Simulation summary

A surface N atom (bonded to H and Si, and to Si of the adsorbate; donating an H bond to N; level with the adsorbate-free surface's top heavy atom) beside the adsorbed product of the step N-SiH2I* + NH3 → N-SiH2(NH2)* + HI (earlier: SiH2I2 binds at N-H and loses I as HI) on β-Si3N4(0001) (6.0 NH2/nm², 6.0 NH/nm²) (adsorbed at an areal density of 0.67/nm²) was studied in PBEsol ΔSCF on r²SCAN+rVV10 geometries (remark: its lab check passed, but had no case like this; the product may have lower forms), where its core-level N 1s binding energy (from the vacuum level of the adsorbate-free surface, calibrated to one measured line) equals 401.56 eV and its core-level N 1s binding-energy shift (relative to the substrate's own line) equals 1.01 eV. An N atom (in C6H20Hf2N3O3; bonded to 2 C and Hf; one of 3 alike) of the adsorbed product of the step Hf-O-H* + Hf(NMe2)4 → Hf-O-Hf(NMe2)3* + HNMe2 (earlier: HfCl4 binds at O-H and loses Cl as HCl, then H2O replaces the grafted group's Cl with OH, releasing HCl (three times)) on silanol-terminated SiO2 (α-cristobalite, (101) face) with 4.9 single ≡Si–OH sites per nm² (adsorbed at an areal density of 0.61/nm²) was studied in r²SCAN ΔSCF on r²SCAN+rVV10 geometries (remark: its lab check passed, but had no case like this; the product may have lower forms), where its core-level N 1s binding energy (from the vacuum level of the adsorbate-free surface, calibrated to one measured line) equals 402.93 eV. An N atom (in C7H12NOZr; bonded to 2 C and Zr, and to Zr of the surface) of the adsorbed product of the step O-Zr(C5H5)(NMe2)2* + H2O → O-Zr(C5H5)(NMe2)(OH)* + HNMe2 (earlier: ZrCp(NMe2)3 binds at O-H and loses NMe2 as HNMe2) on hydroxylated monoclinic ZrO2(-111) surface (4.5 bridging OH/nm²) (adsorbed at an areal density of 0.75/nm²) was studied in HSE06 ΔSCF on r²SCAN+rVV10 geometries (remark: its lab check passed, but had no case like this; the product may have lower forms), where its core-level N 1s binding energy (from the vacuum level of the adsorbate-free surface, calibrated to one measured line) equals 402.74 eV. An N atom (bonded to 2 N, and to Ir of the surface) of intact adsorbed benzotriazole on clean (111) surface of iridium (adsorbed at an areal density of 0.98/nm²) was studied in RPBE ΔSCF on r²SCAN+rVV10 geometries (remark: its lab check passed, but had no case like this), where its core-level N 1s binding energy (from the Fermi level, calibrated to one measured line) equals 399.25 eV. An N atom (bonded to 3 Si; accepting an H bond from O) of intact adsorbed trisilylamine on amorphous InGaZnO4 with 6.9 OH per nm² (coverage 0.86 per nm²) was studied in r²SCAN ΔSCF on r²SCAN+rVV10 geometries (remark: its lab check passed, but had no case like this; one small patch, and a learned potential made the glass; the surface is metastable, as it has a lower form; at best metastable, as a reacted form is lower), where its core-level N 1s binding energy (from the vacuum level of the adsorbate-free surface, calibrated to one measured line) equals 402.20 eV. An N atom (in C2H6N; bonded to 2 C, and to Ti of the surface) of the adsorbed product of the step Hf(NMe2)4 → Hf(NMe2)3* + NMe2* on bare, unpassivated (100) TiN (adsorbed at an areal density of 0.86/nm²) was studied in RPBE ΔSCF on r²SCAN+rVV10 geometries (remark: its lab check passed, but had no case like this; the program warned about the relaxation's electronic state; the product may have lower forms; the hole is probably overscreened in this small cell), where its core-level N 1s binding energy (from the Fermi level, calibrated to one measured line) equals 397.96 eV and its core-level N 1s binding-energy shift (relative to the substrate's own line) equals 0.74 eV. Within HSE06 ΔSCF on r²SCAN+rVV10 geometries, an N atom (in C2H6N; bonded to 2 C, and to 2 Hf of the surface) of the adsorbed product of the step SiMe3(NMe2) → SiMe3* + NMe2* on HfO2(-111) (monoclinic, clean surface) (adsorbed at an areal density of 0.76/nm²) (remark: its lab check passed, but had no case like this; the product may have lower forms) is found to have a core-level N 1s binding energy (from the vacuum level of the adsorbate-free surface, calibrated to one measured line) of 402.93 eV. An N atom (bonded to 2 C and Hf, and to Al of the surface; one of 2 alike) of intact adsorbed Hf(NMe2)4 on clean (111) surface of aluminum (adsorbed at an areal density of 0.91/nm²) was studied in RPBE ΔSCF on r²SCAN+rVV10 geometries (remark: its lab check passed, but had no case like this), where its core-level N 1s binding energy (from the Fermi level, calibrated to one measured line) equals 398.74 eV.